Compound, Space group, System, Functional, Remark, E − E(FM start) [meV per Ni atom]
NiLiRb2F6, "Fm-3m, no. 225", spin polarisation off, AM05, doubtful: it includes the strain energy of another functional's geometry, 181.7
Ni3In, Pm-3m, spins alternating (111) planes, DFT-LDA, doubtful: it includes the strain energy of another functional's geometry, 1.24
NiPd2Sc, "P4/mmm, no. 123", (110)-layered antiferromagnetic order, r²SCAN, doubtful: it includes the strain energy of another functional's geometry, 14.04
InNiF6, R-3, no spin, DFT-LDA, doubtful: it includes the strain energy of another functional's geometry, 162.2
Bi2NiO6, "P42/mnm, no. 136", (001)-layered antiferromagnetic order, WC, doubtful: it includes the strain energy of another functional's geometry, 28.69
Ni6ZnIn, P-6m2, no spin, optPBE-vdW, doubtful: it includes the strain energy of another functional's geometry, 12.61
Pt7Ni2, P-31m, spins alternating (0001) planes, r²SCAN, doubtful: it includes the strain energy of another functional's geometry, -13.77
Pt4NiAg, P4/mmm, spins alternating (110) planes, optB86b-vdW+SOC, doubtful: it includes the strain energy of another functional's geometry, 29.46
Ni6Pt4YLa, "Immm, no. 71", spin polarisation off, HSE, doubtful: it includes the strain energy of another functional's geometry, 260.3
Sn2NiMgO6, "R3, no. 146", spin polarisation off, MS2, doubtful: it includes the strain energy of another functional's geometry, 1776
NiPt, "R-3m, no. 166", spin polarisation off, r²SCAN, doubtful: it includes the strain energy of another functional's geometry, 206.0
Ni4Au3, "C2/m, no. 12", spin polarisation off, AM05, doubtful: it includes the strain energy of another functional's geometry, 3.39
NiRb2F5, "P4/mmm, no. 123", spin polarisation off, WC, doubtful: it includes the strain energy of another functional's geometry, 1.05
Ni5Pt3, "R3m, no. 160", spin polarisation off, rMS-RPBEl, doubtful: it includes the strain energy of another functional's geometry, 134.2
PbNiK2O4, "P2/m, no. 10", (010)-layered antiferromagnetic order, HISS, doubtful: it includes the strain energy of another functional's geometry, 2.79
NiNbGe2, P4/nmm, spins alternating (110) planes, r²SCAN, doubtful: it includes the strain energy of another functional's geometry, 32.88
Ni2Pd3, "C2/c, no. 15", spin polarisation off, HSE, doubtful: it includes the strain energy of another functional's geometry, 955.2
Ni6PtGe, "P-6m2, no. 187", spin polarisation off, LDA (VWN), doubtful: it includes the strain energy of another functional's geometry, -0.07
Ni4PdPt2, "C2/m, no. 12", spin polarisation off, r²SCAN, doubtful: it includes the strain energy of another functional's geometry, 144.9
AuAgNi6, "P4/mmm, no. 123", spin polarisation off, rVV10+SOC, doubtful: it includes the strain energy of another functional's geometry, 32.24
NiPd, "Cmcm, no. 63", (001)-layered antiferromagnetic order, PBEsol+SOC, doubtful: it includes the strain energy of another functional's geometry, 99.66
PdNi5, "P4/mmm, no. 123", spin polarisation off, WC, doubtful: it includes the strain energy of another functional's geometry, 48.27
Ni5Si, "Cmmm, no. 65", spin polarisation off, LAK, doubtful: it includes the strain energy of another functional's geometry, 52.12